First-principles data

In-Ga-Zn oxide (amorphous, 4:2:3 metal atomic ratio), O atom (of a hydroxyl; neighbours Zn at 1.89 Å (which has 4 O), Zn at 1.93 Å (4 O); H at 0.977 Å; 0.98 Å from the defect) at interstitial H (charge +1; as a hydroxyl; nearest metals Zn at 2.4 Å, Zn at 2.5 Å, Zn at 2.6 Å, In at 2.8 Å and In at 3.6 Å) by r2SCAN (remark: not checked against measurements; a learned potential made the glass; includes a lasting rearrangement of the glass; without the cell's charged background, about 0.2 eV higher per unit of positive charge; with the core hole its sign may differ) → O 1s XPS binding energy shift (initial-state approximation) referenced to the mean of all O sites in the defect-free film 0.21 eV, O 1s binding energy shift in the initial-state approximation, relative to the same atom without the defect 0.53 eV
amorphous InGaZnO$_4$ quenched at 270 K/ps, O atom (bonded to 1 In and 2 Ga; 3.49 Å from the defect) at an O vacancy holding one H (charge -1; as H on metal; the missing O was bonded to 1 In and 2 Ga; nearest metals Ga at 1.7 Å, Ga at 1.8 Å, In at 2.5 Å, Ga at 3.4 Å and Zn at 3.4 Å) by r2SCAN (remark: not checked against measurements; a learned potential made the glass; metals trap two of the electrons, and in HSE06 such forms are almost never as stable as charge +1; includes a lasting rearrangement of the glass; without the cell's charged background, about 0.2 eV higher per unit of positive charge; with the core hole its sign may differ) → O 1s XPS binding energy shift (initial-state approximation) referenced to the mean of all O sites in the defect-free film 0.57 eV, O 1s binding energy shift in the initial-state approximation, relative to the same atom without the defect 0.11 eV
non-crystalline In-Zn oxide of metal composition In:Zn = 5:1, O atom (bonded to 3 In and 1 Zn; 3.33 Å from the defect) at interstitial H (charge +1; as a hydroxyl; nearest metals In at 2.4 Å, Zn at 2.5 Å, In at 2.6 Å, Zn at 2.9 Å and In at 3.2 Å) by r2SCAN (remark: not checked against measurements; a learned potential made the glass; without the cell's charged background, about 0.2 eV higher per unit of positive charge; with the core hole its sign may differ) → O 1s XPS binding energy shift (initial-state approximation) referenced to the mean of all O sites in the defect-free film 0.14 eV, O 1s binding energy shift in the initial-state approximation, relative to the same atom without the defect 0.24 eV
In-Ga-Zn oxide (amorphous, 2:1:1 metal atomic ratio), O atom (bonded to 2 In and 1 Ga; 3.96 Å from the defect) at interstitial H (charge -1; as H on metal; nearest metals Zn at 1.7 Å, In at 2.0 Å, Ga at 2.7 Å, In at 3.2 Å and In at 3.3 Å) by r2SCAN (remark: not checked against measurements; a learned potential made the glass; usually not the lowest form at this charge; without the cell's charged background, about 0.2 eV higher per unit of positive charge; with the core hole its sign may differ) → O 1s XPS binding energy shift (initial-state approximation) referenced to the mean of all O sites in the defect-free film -0.53 eV, O 1s binding energy shift in the initial-state approximation, relative to the same atom without the defect 0.00 eV